First-principles data

formula  space group  case  functional  remark  result
(1 0 0) Nb5In2 surface  C2/m  14.9 Å film  r²SCAN+SOC  -  density of states N(E) averaged over approximately EF ± 0.2 eV 0.766 states/eV per atom
(1 1 0) Sc2IrCo surface  Fm-3m  6.7 Å film  PBEsol  doubtful: the cells may be in different spin or electronic states, so their differences needn't come from the stated change  density of states N(E) averaged over approximately EF ± 0.2 eV 0.841 states/eV per atom
(1 0 0) LaNiAs2 surface  P4/nmm  7.9 Å film  r²SCAN  -  density of states N(E) averaged over approximately EF ± 0.2 eV 0.723 states/eV per atom
Mo2Ru3Ni  P-6m2  -  r²SCAN  -  density of states N(E) averaged over approximately EF ± 0.2 eV 0.969 states/eV per atom; DOS spin polarization near EF -15.71 %; largest local magnetic moment (spin contribution) 0.663 μB
(11-20) delafossite PdCoO2 surface  -  8.4 Å film  PBEsol  -  density of states N(E) averaged over approximately EF ± 0.2 eV 0.536 states/eV per atom; DOS spin polarization near EF -27.81 %; largest local magnetic moment (spin contribution) 1.364 μB
MoIr2Al  P4/mmm  -  LDA  -  density of states N(E) averaged over approximately EF ± 0.2 eV 0.320 states/eV per atom; mean magnitude of the group velocity on the Fermi surface 6.512 10⁵ m/s
(11-20) Au2CuSn3 surface  P6322  11.1 Å film  r²SCAN+D3(BJ)  -  density of states N(E) averaged over approximately EF ± 0.2 eV 0.440 states/eV per atom
Zr2NiZn3  -  (10-10)-oriented film, about 9 Å thick (on the ordered crystal's own axes), with Li for the outermost Zn  r²SCAN  -  density of states N(E) averaged over approximately EF ± 0.2 eV 0.584 states/eV per atom; DOS spin polarization near EF 5.79 %; largest local magnetic moment (spin contribution) 0.799 μB
CrAl4  -  (101)-oriented film, about 12 Å thick ({215} on the underlying tetragonal axes)  HSE06  -  density of states N(E) averaged over approximately EF ± 0.2 eV 0.369 states/eV per atom; DOS spin polarization near EF -22.77 %; largest local magnetic moment (spin contribution) 3.457 μB
(1 0 0) PdCo2Ge2 surface  P4/mbm  13.6 Å film  r²SCAN  doubtful  density of states N(E) averaged over approximately EF ± 0.2 eV 0.557 states/eV per atom; DOS spin polarization near EF -7.00 %; largest local magnetic moment (spin contribution) 1.743 μB
TiRuRhZn  -  (110) film, about 8 Å thick  HSE06  -  density of states N(E) averaged over approximately EF ± 0.2 eV 0.392 states/eV per atom
CoIn8  P-62m  (10-10) surface, 6.7 Å film  r²SCAN  doubtful  density of states N(E) averaged over approximately EF ± 0.2 eV 0.690 states/eV per atom
TiPtCuAl  F-43m  -  r²SCAN+SOC  -  density of states N(E) averaged over approximately EF ± 0.2 eV 0.358 states/eV per atom; mean magnitude of the group velocity on the Fermi surface 2.545 10⁵ m/s
(1 0 0) Au3CuIn surface  Pmmn  8.3 Å film  HISS  doubtful  density of states N(E) averaged over approximately EF ± 0.2 eV 0.263 states/eV per atom
Zr3SnN  Cmcm  -  r²SCAN+rVV10  -  density of states N(E) averaged over approximately EF ± 0.2 eV 0.414 states/eV per atom
MgZnGa  C2/m  -  r²SCAN+SOC  -  density of states N(E) averaged over approximately EF ± 0.2 eV 0.272 states/eV per atom